First-principles data

We ran GGA-PBEsol on trigonal AlB2P2As (P3m1) (+2% biaxial strain in the (10-10) plane) and found that its density of states within about 0.2 eV of the Fermi level is 0.246 states/eV per atom, its energy relative to the unstrained cell is 10.30 meV/atom and its mean in-plane stress, positive in tension is 5.440 GPa.
When hexagonal Pd6Ge2Si (P-6) (+1% biaxial strain in the (0001) plane) is calculated with GGA-PBEsol, the volume is 14.5 Å³/atom.
When Cd4S3Se (P3m1) is calculated with HSE06@PBE, the calculated band gap is 1.64 eV.
We ran r2SCAN meta-GGA on hexagonal ruthenium disulfide (P63/mmc) (remark: doubtful: it includes the strain energy of another functional's geometry) and found that its energy relative to the pyrite structure is 479.0 meV/atom.
We ran GGA-PBEsol on monoclinic GaAl3Sb4 (Cc) and found that its volume is 29.2 Å³/atom.
When trigonal WSiC2 (P3m1) is calculated with PET-MAD-S 1.6 (machine-learned potential), the bulk modulus is 238 GPa.
We ran r2SCAN meta-GGA on cubic diamond (carbon) (-1.5% biaxial strain in the (001) plane) and found that its mean electron mass is 0.38 m_e. In the lab, unstrained C (diamond, Fd-3m) shows an electron mass of 0.386 m_e (single crystal, conductivity, time-resolved cyclotron resonance).
We ran PBE+D3(BJ) on monoclinic AlVAs2I2 (Cm) (-1.5% uniaxial strain along [010]) and found that its longest distance from As to its first shell of neighbours is 2.598 Å and its mean transverse strain is 0.152 %.